DFT results

According to r²SCAN, monoclinic AgMgGe2O6 (space group C2/c) has a volume per atom of 12.0 Å³/atom.
According to r2SCAN+rVV10, monoclinic C14H14CoO7 (space group C2/c) has a volume per atom of 9.0 Å³/atom.
According to r²SCAN, tetragonal Ca2MgPt3Al4 (space group P-4m2) has a volume per atom of 19.3 Å³/atom.
At the r²SCAN level, rhombohedral BaCu4Sb2 (space group R-3m) shows a volume per atom of 20.5 Å³/atom.
At the r²SCAN level, monoclinic Cu2Ag5Au4 (space group P2/m) shows a volume per atom of 16.7 Å³/atom.
At the r2SCAN+rVV10 level, orthorhombic HgSnSe (space group Cmcm) shows a volume per atom of 27.3 Å³/atom.
At the r2SCAN+U level, triclinic Cu2InF6 (space group P-1) shows a volume per atom of 12.9 Å³/atom.
At the r²SCAN level, hexagonal Zr3Rh2PtZn3 (space group P-62m) shows a volume per atom of 17.0 Å³/atom.
At the r²SCAN level, orthorhombic Sr4N2F5 (space group Immm) shows a volume per atom of 17.4 Å³/atom.
According to r2SCAN+rVV10, Tl6WCl12 (space group R-3) has a volume per atom of 29.8 Å³/atom.
At the r2SCAN+rVV10 level, cubic Fr2AgAmBr6 (space group Fm-3m) shows a volume per atom of 36.0 Å³/atom.
At the r²SCAN level, orthorhombic RaAg2SiS4 (space group I222) shows a volume per atom of 24.1 Å³/atom.
At the r2SCAN+rVV10 level, monoclinic Li2LaYTe4 (space group P2/m) shows a volume per atom of 29.9 Å³/atom.
According to r²SCAN, Cr3RhS6 (space group R-3) has a volume per atom of 17.1 Å³/atom.
At the r2SCAN+rVV10 level, triclinic Hg6As2ICl2 (space group P-1) shows a volume per atom of 28.6 Å³/atom.
According to r2SCAN+rVV10, orthorhombic Ca5Ge2As2 (space group Cmce) has a volume per atom of 25.7 Å³/atom.